BuSH adsorbed on TiN(111), with a full layer of O in the places of the next N, and H on one O in three, coverage 1.08 per nm², intact by r2SCAN+rVV10 (remark: not checked against measurements; an idealized termination) -> E_slab+ads − E_slab − E_ads,free -0.87 eV
Ge (Fd-3m) doped with 1.85 at.% substitutional C (8.1×10²⁰ cm⁻³), periodic charge-neutral doping, pristine r2SCAN lattice constants, SOC not included, using the L-valley conduction band edge by r2SCAN meta-GGA (remark: not checked against measurements; the doped cell is a semimetal) -> Γ-valley energy relative to the conduction band minimum in the undoped host -0.061 eV, undoped-host conduction valley offset from the CBM at 0.81 along Γ→X 0.346 eV, dopant-induced change in the offset from the band edge of the conduction valley at 0.81 of the Γ–X line 0.171 eV
isolated system of one neutral lithium atom and one neutral yttrium atom, lowest state found, E(AB) − E(A) − E(B) by scalar-relativistic Hartree-Fock (remark: not checked against measurements) -> interatomic potential at 0.1 Å 8121.1 eV, interatomic potential at 0.125 Å 5624.0 eV, interatomic potential at 0.15 Å 4070.6 eV, interatomic potential at 0.2 Å 2355.5 eV, interatomic potential at 0.25 Å 1516.4 eV, interatomic potential at 0.3 Å 1052.2 eV
bare, unpassivated (001) surface of the C54 polymorph of TiSi₂, Si atom (bonded to N and 3 C; one of 2 alike) of intact adsorbed SiMe3(NHSiMe3), coverage 0.64 × 10¹⁴ cm⁻² by r2SCAN ΔSCF on r2SCAN+rVV10 geometries (remark: not checked against measurements; the thin slab distorts; the surface is metastable, as it has a lower form; a bond of the surface opens; the hole is probably overscreened in this small cell) -> core-level Si 2p3/2 binding-energy shift (relative to Si bonded to N and 3 C in gaseous SiMe3(NHSiMe3), after adding the adsorbate-free surface's work function) -0.43 eV, final-state (screening) part of the Si 2p3/2 shift (relative to Si bonded to N and 3 C in gaseous SiMe3(NHSiMe3), after adding the adsorbate-free surface's work function) -1.37 eV